When Rh in an interstitial position in alpha-Al2O3 (R-3c) (charge 0, spin 1/2, about C1 symmetry, nucleus: O with 4 Al at 1.91 to 2.06 Å and 1 Rh at 2.26 Å, 2.26 Å from the atom with the most spin) is calculated with DD-PBE0 on HSE06 geometries, the isotropic ¹⁷O hyperfine coupling a is -58.2 MHz, the axial ¹⁷O hyperfine coupling b (A∥ = a + 2b) is -8.87 MHz, the quadrupole coupling eQVzz/h of ¹⁷O is 2.14 MHz and the net spin on the atom (in its Voronoi cell) is 0.056 electrons.
We ran DD-PBE0 on HSE06 geometries on Hf-site Sn complexed with Hf-site In in monoclinic HfO2 (charge 0, spin 1/2, about C1 symmetry, nucleus: O with 2 Hf at 2.01 to 2.04 Å and 1 In at 2.20 Å, 2.8 Å from the atom with the most spin) (remark: a lower, rearranged state exists) and found that its isotropic ¹⁷O hyperfine coupling a is -2.71 MHz, its axial ¹⁷O hyperfine coupling b (A∥ = a + 2b) is -4.83 MHz, its quadrupole coupling eQVzz/h of ¹⁷O is 0.70 MHz and its net spin on the atom (in its Voronoi cell) is 0.025 electrons.
We ran HSE06 on O-site N complexed with Zr-site Hf in monoclinic ZrO2 (charge +2, spin 1/2, on the O site with 3 Zr at a mean 2.09 Å, about C1 symmetry, nucleus: O with 1 Hf at 2.06 Å and 2 Zr at 2.08 to 2.13 Å, 2.71 Å from the atom with the most spin) and found that its isotropic ¹⁷O hyperfine coupling a is -8.49 MHz, its axial ¹⁷O hyperfine coupling b (A∥ = a + 2b) is -4.42 MHz, its quadrupole coupling eQVzz/h of ¹⁷O is -0.98 MHz, its field-gradient asymmetry η is 0.24, its net spin on the atom (in its Voronoi cell) is 0.025 electrons and its net s spin on the atom (in its PAW sphere) is 0.001 electrons.